{"formula": "distorted cubic TaN(100) without adsorbates", "case": "surface Ta atom (bonded to 5 N, and to Sn of the adsorbate; 0.6 Å below the adsorbate-free surface's top heavy atom) beside reacted SnCl4 (split into Cl2Sn (on Ta) and 2 × Cl (on Ta)), at a coverage of 0.65/nm²", "xc": "RPBE ΔSCF on r2SCAN+rVV10 geometries", "remark": "its lab check passed, but had no case like this; the thin slab distorts; the surface is metastable, as it has a lower form; the slab is probably too thin, so it may be 0.4 eV off; other products may be lower", "E_B(Ta 4f7/2) − E_B(substrate Ta 4f7/2) [eV]": -0.59}